First-principles data

## sublimation 1/2 Ga2(hmds)2(Me)2(NH2)2(s) → GaC7H23N2Si2(g), molecular crystal, space group P21/c, Z = 2 in the primitive cell
PBE0-D4//rev-vdW-DF2 results
remark: the same calculation in rev-vdW-DF2 missed its lab check on differences between like compounds
static sublimation energy (no vibrations): 168.0 kJ/mol
sublimation enthalpy at 298 K (estimated as the static energy minus 2RT): 163.1 kJ/mol

## hydrogenated amorphous silicon carbonitride (SiCN:H) with 39% H (modelled as Si36N22C28H54), reaction Si-C + H2S → Si-SH + H-C of one molecule with one Si-C bond, at one 1.89 Å bond picked for a low transition state and for a low product, with the attacked Si bonded to 1 H, 1 N and 2 C, and the leaving C to 1 H and 3 Si at angles of 90°, 110° and 146° to the bond
PBE0-D3(BJ) on r²SCAN+rVV10 geometries results
remark: barely checked against measurements; the glass is a bond-switching model; probably about 0.2 eV too low, to judge by coupled cluster on molecules
transition-state energy (relative to the free gas and the empty glass): 1.21 eV
activation barrier (from the molecule's lowest state beside the bond): 1.72 eV

## manganese–palladium neutral-atom pair in isolation, lowest state found, repulsive part of V(R), classical collision of moving Mn with stationary Pd, lab-frame projectile energy
scalar-relativistic r²SCAN results
remark: not checked against measurements
nuclear stopping cross section (at 152 eV): 262 eV Å²
nuclear stopping cross section (at 455 eV): 498 eV Å²
nuclear stopping cross section (at 1516 eV): 936 eV Å²
nuclear stopping cross section (at 4549 eV): 1500 eV Å²

## Sb on Sn's site beside a vacancy of S in free-standing monolayer 1T-SnS2
r²SCAN+rVV10 results
remark: such values missed their lab check
transition level above valence band (+2/+1): -0.36 eV
transition level below conduction band (+2/+1): 2.31 eV
transition level relative to the vacuum level (+2/+1): -7.47 eV
transition level above valence band (+1/0): 1.45 eV
transition level below conduction band (+1/0): 0.51 eV
transition level relative to the vacuum level (+1/0): -5.67 eV

## (101) surface of α-cristobalite SiO$_2$ with a single-silanol density of 4.9 nm⁻², O atom (in C6H17HfN2O2; bonded to H, O and Hf; donating an H bond to O) of the adsorbed product of the step O-Hf(NEtMe)3* + H2O2 → O-Hf(NEtMe)2(OOH)* + HNEtMe (earlier: Hf(NEtMe)4 binds at O-H and loses NEtMe as HNEtMe), adsorbed at an areal density of 0.61/nm²
r²SCAN on r²SCAN+rVV10 geometries results
remark: the product may have lower forms
Bader charge of O (ground state): -0.73 e

## dissociation step *CH$_2$C(C)C(CHC)CHCHCC → *CCHCCHCHCC + *CH$_2$CC on the (10$\bar{1}$1) facet of Ru
harmonic transition-state theory on optB88-vdW//rev-vdW-DF2 results
remark: the same calculation in rev-vdW-DF2 missed its lab check on barriers
log10 of the forward rate constant in s⁻¹ (200 °C): 3.7
log10 of the forward rate constant in s⁻¹ (300 °C): 5.2
log10 of the forward rate constant in s⁻¹ (400 °C): 6.3
log10 of the backward rate constant in s⁻¹ (300 °C, per site at unit coverages): 0.9

## Ta [Im$\bar{3}$m, No. 229], [111] tensile deformation with full transverse and shear relaxation
DFT (r2SCAN) results
remark: the structure may change to another form before the highest stress; past the first instability in r2SCAN
shortest Ta-Ta distance (among the unstrained crystal's neighbours, at the highest stress): 2.79 Å
longest Ta-Ta distance (among the unstrained crystal's neighbours, at the highest stress): 3.93 Å

## bare α-Al2O3(0001), N atom (bonded to H and 2 Si, and to Al of the surface) of intact adsorbed SiMe3(NHSiMe3), coverage 0.73 per nm²
HSE06 ΔSCF on r²SCAN+rVV10 geometries results
remark: its lab check passed, but had no case like this
core-level N 1s binding energy (from the vacuum level of the adsorbate-free surface, calibrated to one measured line): 404.42 eV

## Si, substitutional palladium atom, charge +1, spin 1/2, about C3v symmetry, nucleus: Si with 4 Si at 2.34 to 2.37 Å, 6.1 Å from the atom with the most spin, mean of 3 alike
r²SCAN on HSE06 geometries results
net spin on the atom (in its Voronoi cell): 0.032 electrons

## one Ir adatom on free-standing monolayer 1H-MoS$_2$ with three vacant S columns around one ring
RPBE on r²SCAN+rVV10 geometries results
remark: the same calculation in r2SCAN+rVV10 missed its lab check; may not be converged
energy relative to the free atom (at the transition state for passing through): -5.26 eV
energy relative to an adatom on the pristine sheet (at the transition state for passing through): -2.82 eV

## amorphous In-Ga-Zn oxide (In:Ga:Zn = 2:1:2), In atom (bonded to 5 O; 3.69 Å from the defect) at interstitial H (charge +1; as a hydroxyl; nearest metals Ga at 2.3 Å, Ga at 2.5 Å, Zn at 2.7 Å, Ga at 3.3 Å and In at 3.3 Å)
LAK on r²SCAN geometries results
remark: such values missed their lab check, which had only other elements; a learned potential made the glass; includes a lasting rearrangement of the glass; the sign means little, as η is near 1
quadrupole coupling C_Q of ¹¹⁵In: -230 MHz

## V_O + H + F complex near the a-Al$_2$O$_3$/a-InGaZnO$_4$ interface, 2.0 Å deep in a-Al$_2$O$_3$, measured from interface 1
hybrid DFT (HSE06) results
remark: one site in one model; a lower structure may be missing; not checked against measurements
binding energy (positive if bound) relative to a free H atom and a free F atom (charge +2 before and after): 8.12 eV
binding energy (positive if bound) relative to a free H atom and a free F atom (Fermi level at the VBM of amorphous InGaZnO4): 8.12 eV
binding energy (positive if bound) relative to a free H atom and a free F atom (Fermi level at mid-gap of amorphous InGaZnO4): 8.12 eV
binding energy (positive if bound) relative to a free H atom and a free F atom (Fermi level at the CBM of amorphous InGaZnO4): 8.12 eV

## aqueous-phase [Hf(C$_4$H$_3$O$_6$)(OH)$_2$(H$_2$O)]−, distorted octahedral, singlet, ligand bound by 1 alcohol O and 2 carboxyl O, protonated at alcohol O; ligand, in any protonation state: L-tartrate
ωB97M-V/SMD//B3LYP-D4 with no outer waters results
intrinsic atomic orbital charge on Hf: 1.72 e
intrinsic atomic orbital charge on the L-tartrate ligand: -1.99 e
mean intrinsic atomic orbital charge per hydroxide ligand: -0.47 e
intrinsic atomic orbital charge on the water ligand: 0.21 e
intrinsic atomic orbital charge on the most positive H: 0.449 e

## amorphous In-Ga-Zn-O (In:Ga:Zn = 1:1:4), Zn atom (bonded to 4 O at 1.96 to 2.07 Å), pristine structure from quench run 1
r²SCAN with semicore states results
remark: such values missed their lab check; a learned potential made the glass
quadrupole coupling C_Q of ⁶⁷Zn: 31.8 MHz

## monoclinic HfO$_2$ [P2$_1$/c, No. 14], phosphorus atom occupying a hafnium lattice site, charge 0, spin 1/2, about C1 symmetry, nucleus: O with 1 P at 1.59 Å and 2 Hf at 2.19 to 2.22 Å, 1.59 Å from the atom with the most spin
DD-PBE0 on HSE06 geometries results
remark: this charge is never the stable one
isotropic ¹⁷O hyperfine coupling a: -22.2 MHz
axial ¹⁷O hyperfine coupling b (A∥ = a + 2b): -14.0 MHz
quadrupole coupling eQVzz/h of ¹⁷O: -5.28 MHz
net spin on the atom (in its Voronoi cell): 0.075 electrons

## rutile GeO2 [P42/mnm], N on O's site, charge +2, spin 1/2, about C1 symmetry, nucleus: Ge with 5 O at 1.76 to 2.18 Å and 1 N at 1.86 Å, 1.86 Å from the atom with the most spin
hybrid DFT (HSE06) results
remark: this charge is never the stable one; the isotropic part lacks core polarization
principal ⁷³Ge hyperfine value (smallest in size): 14.9 MHz
principal ⁷³Ge hyperfine value (middle in size): 15.2 MHz
principal ⁷³Ge hyperfine value (largest in size): 15.5 MHz

## gaseous CF3OCF=CF2, name: perfluoro(methyl vinyl ether)
binary-encounter-Bethe (BEB) theory on Hartree-Fock orbitals with an ωB97M-V threshold results
remark: not checked against measurements
total electron-impact ionization cross section at 12 eV: 0.134 Å²
total electron-impact ionization cross section at 15 eV: 0.388 Å²
total electron-impact ionization cross section at 20 eV: 0.959 Å²
total electron-impact ionization cross section at 30 eV: 3.80 Å²
total electron-impact ionization cross section at 50 eV: 7.69 Å²
total electron-impact ionization cross section at 70 eV: 9.54 Å²

## gas-phase abstraction Rh(Me-amd)(CO)2 + H → Rh(CH3NC(CH2)NCH3)(CO)2 + H2, Me-amd: N,N'-dimethylacetamidinate
transition-state theory with Eckart tunneling on ωB97M-V//ωB97X-D3(BJ) results
remark: not checked against measurements
log10 of the reaction probability per collision (100 °C, high-pressure limit): -7.1
log10 of the reaction probability per collision (200 °C, high-pressure limit): -6.3
log10 of the reaction probability per collision (300 °C, high-pressure limit): -5.7
log10 of the reaction probability per collision (400 °C, high-pressure limit): -5.3

## initially unpassivated, dimerized diamond (100) in the symmetric (2×1) structure, after adsorbing 7.9 fluorine atoms per nm², removal of one surface atom as CF4(g), 1.01 nm² supercell
rev-vdW-DF2//r²SCAN+rVV10 results
remark: not checked against measurements; an upper bound; r2SCAN+rVV10's magnetism here may be an artefact
removal energy (at the easiest site found, with any ligands taken from the surface): 8.84 eV

## AlB2-type TaB2 [P6/mmm]
DFT-PBEsol results
remark: not checked against measurements
electron-phonon coupling constant λ: 0.853
transport electron-phonon coupling constant λ_tr (along a): 0.808
transport electron-phonon coupling constant λ_tr (along c): 0.848
logarithmic average phonon energy ω_log: 24.4 meV

## ZnGaInO$_4$ [P2/m, No. 10], interstitial hydrogen neighboring interstitial oxygen, Ga and Zn ordered in rows, charge +1, C1 symmetry, local vibrational mode: the 2nd highest of 4, a bend or wag of H across its bond to O
DFT (r2SCAN) results
harmonic wavenumber: 1055 cm-1
harmonic wavenumber (D in place of the defect's H): 770 cm-1
harmonic wavenumber (¹⁸O in place of ¹⁶O at an O 0.99 Å from the defect's H): 1053 cm-1

## gaseous CCl2⁻, doublet, anion of: dichloromethylene
ωB97X-D3(BJ) results
harmonic wavenumber (mode 1 of 3 in ascending order): 258 cm-1
harmonic wavenumber (mode 2 of 3 in ascending order): 492 cm-1
harmonic wavenumber (mode 3 of 3 in ascending order): 567 cm-1

## the gas-phase reaction SeH(SiMe3) → Se + SiHMe3
ωB97M-V//PBE0-D3(BJ) results
remark: not checked against measurements
reaction enthalpy at 298 K: 258.8 kJ/mol
Gibbs energy of reaction at 298 K and 1 bar: 226 kJ/mol
Gibbs energy of reaction at 500 K and 1 bar: 204 kJ/mol
Gibbs energy of reaction at 700 K and 1 bar: 182 kJ/mol

## Cu [Fm$\bar{3}$m, No. 225], Si_Cu-N_i pair, separated by 3.30 Å, 3 host atoms adjacent to both, 6 Cu around N, 108-site supercell
PBEsol on rescaled r²SCAN geometries results
remark: not checked against measurements
binding energy (positive if they attract): -0.115 eV

## adsorbate-free W(100), one impact of a neutral 8 eV He atom, incident along the normal, on a line that passes 1.21 Å from W at the top and 1.58 Å from W at the top, slab at 0 K, at the moment of the greatest force on the projectile
DFT (r2SCAN) results
remark: not checked against measurements; one trajectory, not a mean
potential energy (relative to the slab at rest and the projectile far away): 7.25 eV

## ZnEt2 adsorbed on fluorinated β-Ga2O3(010), with 2.9 terminal F and 8.7 bridging F per nm², coverage 0.73 × 10¹⁴ cm⁻², molecular state
RPBE-D3//r²SCAN+rVV10 results
remark: not checked against measurements; the surface is metastable, as it has a lower form; at best metastable, as a reacted form is lower in r2SCAN+rVV10; a bond of the surface opens
adsorption energy (negative if bound): -0.79 eV

## anatase TiO2 with 4 Ta for Ti and 1 Ti vacancy in 12 formula units, lowest arrangement found, stress-free, space group P1, the ideal anatase cell's axes a ≤ b
DFT-PBEsol results
remark: the same calculation in PBEsol on the r2SCAN+rVV10 structure missed its lab check
optical permittivity along a: 6.03
optical permittivity along b: 5.98
optical permittivity along c: 5.55

## gas-phase reaction SiH2(NH2Me) → SiH2 + MeNH2
a collision-limit estimate on r²SCAN-D4//PBE0-D3(BJ) results
remark: not checked against measurements
log10 of an upper bound on the high-pressure rate constant in s⁻¹ (200 °C): 1.9
log10 of an upper bound on the high-pressure rate constant in s⁻¹ (300 °C): 4.6
log10 of an upper bound on the high-pressure rate constant in s⁻¹ (400 °C): 6.4

## Si-terminated CoSi$_2$(111) with one Co atom 0.7 Å below the surface replaced by Ru
BEEF-vdW on rescaled rev-vdW-DF2 geometries results
remark: the same calculation in rev-vdW-DF2 missed its lab check on pure metals; the thin clean slab is slightly more stable with its upper planes slid
substitution energy (Ru taken from solid Ru, Co returned to ferromagnetic solid Co): 0.38 eV

## reaction Ta(N(CH3)2)2* → Ta(N(CH3)2)* + N(CH3)2* on Al-terminated Al3Ta(110)
harmonic transition-state theory on r²SCAN+rVV10//rev-vdW-DF2 results
remark: the same calculation in rev-vdW-DF2 missed its lab check on barriers
log10 of the forward rate constant in s⁻¹ (200 °C): 1.0
log10 of the forward rate constant in s⁻¹ (300 °C): 3.2
log10 of the forward rate constant in s⁻¹ (400 °C): 4.7
log10 of the backward rate constant in s⁻¹ (300 °C, per site at unit coverages): 5.5

## amorphous ternary oxide containing indium and gallium in a mole ratio of 2 to 1, In atom (bonded to 6 O; 3.58 Å from the defect) at interstitial H (charge -1; as H on metal; nearest metals In at 1.8 Å, In at 2.2 Å, Ga at 2.3 Å, In at 2.6 Å and Ga at 3.5 Å)
DFT (r2SCAN) results
remark: not checked against measurements; a learned potential made the glass; usually not the lowest form at this charge; without the cell's charged background, about 0.2 eV higher per unit of positive charge; with the core hole its sign may differ
initial-state In 1s binding-energy shift (relative to its element's mean in the defect-free film): -0.43 eV
initial-state In 1s binding-energy shift (relative to the same atom without the defect): 0.15 eV

## a-SiO$_2$ (1 OH per 6 Si, Si$_{36}$O$_{75}$H$_6$ supercell), reaction Si-OH + HCl → Si-Cl + H2O of one molecule with one Si-OH bond, scissile bond 1.61 Å, one site picked for a low-lying TS, Si reaction center bound to 4 O, departing O bound to 1 H and 1 Si at 125° from the scissile bond
rev-vdW-DF2 on r²SCAN+rVV10 geometries results
remark: not checked against measurements; the glass is a bond-switching model
energy of the molecule beside the bond before it reacts (relative to the free gas and the empty glass): -0.24 eV